## hexagonal Y3Sc3RhPbSi (P-6, no. 174)
r2SCAN+rVV10 results
remark: doubtful: it includes the strain energy of another functional's geometry
enthalpy of mixing ΔH_mix from the P-62m end members Y3Sc3RhSi2 and Y3Sc3RhPb2: 5.489 meV/atom